Computed values

VASP (PBEsol) predicts that sodium-doped Cu₂O with a dopant concentration of 10^18 cm⁻³, grown at 880 °C and anion share 1 has an acceptor level of 0.145 eV.
VASP (PBEsol with hybrid band edges) predicts that a cubic GaN crystal with 10^16.5 magnesium atoms per cubic centimeter, grown at 1400 °C and anion share 1 in a hydrogen ambient of 10^−1 bar and subsequently heat-treated at 900 °C (remark: hydrogen from H2 or its compound with the anion, whichever gives it the lower chemical potential) has an acceptor level of 0.127 eV.